[DFT-PBEsol] ordered Mg0.5Zn0.5O (P3m1, no. 156), -3% uniaxial strain along [0001]: lattice constant a = 3.300 Å, lattice constant c = 4.976 Å, density = 4.306 g/cm³, mean distance to the nearest neighbour = 1.971 Å, shortest distance from O to its first shell of neighbours = 1.964 Å, longest distance from O to its first shell of neighbours = 1.987 Å